compound, symmetry, system, functional, remark, result
NbW2MoS8, Imm2, "neutral S vacancy (site 2 of 4), 24-atom cell", r²SCAN+D3(BJ), -, N(E) within ~0.4 eV of EF 0.168 states/eV per atom
Sn₃AsTe₂ (110) surface, "I4/mmm, no. 139", slab thickness = 9.1 Å, MACE-MPA-0 (machine-learned potential), -, surface energy σ 0.22 J/m2
ZrCoNiZn, "F-43m, no. 216", "neutral Ni on the Co site, 32-site supercell, all Δμ = 0 relative to the elemental phases", DFT-HSE06, doubtful: it includes the strain energy of another functional's geometry, defect formation energy -6.96 eV
BaSrZr₂O₆, "I-42m, no. 121", -, DFT-PBEsol, -, formation energy from the elements -3.41 eV per atom